Simulation summary

According to LDA, the (100) surface plane of ordered InP0.25As0.5Sb0.25 (space group I-42m) (6.1 Å film) (remark: doubtful: it includes the strain energy of another functional's geometry) has a γ_surf of 0.71 J m⁻².
According to PBEsol, SnTaNbO6 (space group Cm) has a calculated bandgap of 1.86 eV.
According to LDA, the (11-20) surface plane of ScSe (space group P63/mmc) (7.5 Å film) has an E_vac − E_F of 3.50 eV.
At the SOGGA level, the (010) surface plane of CoNi5Zn6 (space group Cmmm) (17.4 Å film) shows a calculated bandgap of 0.00 eV.
At the r2SCAN level, SrCuBi (space group Cmcm) shows an average volume per atom of 27.7 A^3/atom.
At the HSE06 level, MgCd2SSe2 (space group Immm) shows a calculated E_g (direct) of 1.328 eV.
At the vdW-DF2 level, the (311) surface plane of purple gold (AuAl2) (5.4 Å film) (remark: doubtful: it includes the strain energy of another functional's geometry) shows a γ_surf of 0.91 J m⁻².
At the rev-vdW-DF2 level, a neutral missing aluminum atom in ordered In0.5Ga0.25Al0.25Sb (space group P-4m2) (32-atom cell) shows a calculated energy separation between the highest filled and lowest empty states of 0.000 eV.
According to r2SCAN, YSc4N5 (space group I4/m) has a hole eff. mass (directional harmonic avg.) of 0.357 m_0.
At the LDA level, Mo3As (space group Pm-3n) shows a calculated bandgap of 0.00 eV.
According to AM05, the (10-10) surface plane of V2ZnN (space group P63/mmc) (12.4 Å film) (remark: doubtful: it includes the strain energy of another functional's geometry) has a γ_surf of 2.91 J m⁻².
According to HSE06, a neutral germanium-on-indium antisite defect in Sr5InGe2 (space group Fmmm) (32-atom cell, from the pure elements) (remark: doubtful: it includes the strain energy of another functional's geometry) has a formation energy E_f of -0.45 eV.
According to PBEsol, the (100) surface plane of Ca2Pd6Sb (space group C2/m) (9.5 Å film) has an E_vac − E_F of 3.90 eV.
At the HSE06 level, rutile VO2 shows an average DOS within approximately ±0.4 eV of the Fermi level of 0.029 states/eV per atom, a spin polarization near the Fermi level of 99.92 % and a largest atomic spin magnetic moment of 0.893 μ_B.
According to PBEsol, the (10-10) surface plane of NbV2 (space group P63/mmc) (8.7 Å film) has a calculated bandgap of 0.00 eV.
At the HSE06 level, BaAgSbSe3 (space group P21/m) shows a calculated largest eigenvalue gap in the neighborhood of the Fermi level of 1.262 eV and a calculated energy separation between the highest filled and lowest empty states of 1.262 eV.
At the GFN1-xTB (tight binding) level, Ti3S5Te (space group P3m1) (remark: doubtful: it relaxed to a cell whose proportions differ from the given one's by over 8%) shows an average DOS within approximately ±0.4 eV of the Fermi level of 1.629 states/eV per atom.
At the r2SCAN level, hafnium on the yttrium site (next to 4 Al and 4 Zn) in Y4ZnAl3 (space group P4/mmm) (12.5% Hf) shows an average DOS within approximately ±0.4 eV of the Fermi level of 0.460 states/eV per atom.
According to HISS, the (100) surface plane of BaH2TeO2F4 (space group Pmn21) (16.4 Å film) has an electron affinity (EA) of 1.32 eV.
At the HSE06 level, Pt substituting for Sn in chalcopyrite ZnSnP2 (space group I-42d) (1 in 10) shows a calculated largest eigenvalue gap in the neighborhood of the Fermi level of 0.472 eV and a calculated energy separation between the highest filled and lowest empty states of 0.000 eV. Experiment gives undoped ZnSnP2 (I-42d) a band gap of 1.66 eV.
According to r2SCAN+D4, the (100) surface of Ag8Al (space group I4/mmm) (8.5 Å film) (remark: doubtful: it includes the strain energy of another functional's geometry) has a γ_surf of 1.29 J m⁻².
At the HSE06 level, the (010) surface plane of ZnWO4 (space group P21/c) (11.7 Å film) shows an E_vac − E_VBM of 8.44 eV.
At the r2SCAN+rVV10 level, Ir2Pt2Cu3 (space group P-1) shows an average DOS within approximately ±0.4 eV of the Fermi level of 0.834 states/eV per atom.
According to PBEsol, a neutral C interstitial in BaCuZn2 (space group R-3m) (32-atom cell, from the pure elements) has a formation energy E_f of 2.04 eV.
According to LDA, CaRuCuSi2 (space group I-4m2) has an average DOS within approximately ±0.2 eV of the Fermi level of 0.554 states/eV per atom.
At the r2SCAN+rVV10 level, a neutral selenium-on-palladium antisite defect (next to 6 Se) in Pd3Se4 (space group R-3m) (28-atom cell, Pd-rich) shows a formation energy E_f of 2.28 eV.
At the SevenNet-l3i5 (machine-learned potential) level, Co3Al4 (space group R3m) shows a B_0 of 145 GPa.
At the HSE03 level, CaLa2Zn3 (space group P4/mmm) shows an average DOS within approximately ±0.4 eV of the Fermi level of 0.699 states/eV per atom.
According to r2SCAN, the (100) surface plane of IrRhCo2 (space group I-4m2) (7.2 Å film) has an average DOS within approximately ±0.2 eV of the Fermi level of 1.061 states/eV per atom, a spin polarization near the Fermi level of -26.68 % and a largest atomic spin magnetic moment of 2.164 μ_B.
At the r2SCAN level, a neutral missing palladium atom in Mg2PdZn5 (space group I4/mmm) (32-atom cell, from the pure elements) shows a formation energy E_f of 1.76 eV.
At the r2SCAN level, a neutral missing gallium atom in Ti3Ga (space group Pm-3n) (32-atom cell) shows an average outward breathing displacement of the defect's nearest neighbours of 0.004 angstrom and a largest host-atom relaxation distance of 0.021 angstrom.
At the HSE06 level, Ag2Cu3F8 (space group C2/m) shows a magnetization M of 0.23 μB per atom.